rutile GeO2 [P42/mnm], Si on Ge's site next to a vacancy of Ge, charge -2, spin 1, about C1 symmetry, nucleus: Ge with 6 O at 1.85 to 1.91 Å, 1.91 Å from the atom with the most spin | PBEsol on HSE06 geometries (remark: the isotropic part lacks core polarization) | isotropic hyperfine coupling A_iso of the ⁷³Ge nucleus: 5.53 MHz | uniaxial part (A∥ − A_iso)/2 of the Ge-73 hyperfine tensor: -0.07 MHz
diamond-cubic germanium, Ru substitutional, at the measured lattice, charge -1, spin 1/2, about C3v symmetry, nucleus: Ge with 4 Ge at 2.44 to 2.45 Å, 8.08 Å from the atom with the most spin, mean of 3 alike | HSE06 (remark: sensitive to the k-mesh; the isotropic part lacks core polarization) | isotropic hyperfine coupling A_iso of the ⁷³Ge nucleus: -9.69 MHz | uniaxial part (A∥ − A_iso)/2 of the Ge-73 hyperfine tensor: -0.24 MHz
zinc blende Si0.5Ge0.5 [F-43m], Mn on the Si site, an ordered alloy, charge -2, spin 5/2, about Td symmetry, nucleus: Ge with 4 Si at 2.39 to 2.41 Å, 6.06 Å from the atom with the most spin, mean of 12 alike | HSE06 (remark: the isotropic part lacks core polarization) | isotropic hyperfine coupling A_iso of the ⁷³Ge nucleus: -0.91 MHz | uniaxial part (A∥ − A_iso)/2 of the Ge-73 hyperfine tensor: -0.09 MHz